{"compound": "near-interfacial V_O (Cl added) in Si4O5N2/Si(001)", "system": "depth in a-Si4O5N2 = 0.3 Å, relative to interface 1", "method": "HSE06 hybrid DFT", "remark": "one site in one model; its depth differs with its charge; this method missed its lab check", "isotropic HFCC (29Si) of the atom with the largest spin population, charge state 0 [MHz]": -276.5}
{"compound": "F-decorated O vacancy near the interface of SiO2 with 4H-SiC(11-20)", "system": "depth in a-SiO2 = 0.6 Å, relative to interface 1", "method": "HSE06 hybrid DFT", "remark": "one site in one model; this method missed its lab check", "isotropic HFCC (29Si) of the atom with the largest spin population, charge state 0 [MHz]": -614.0}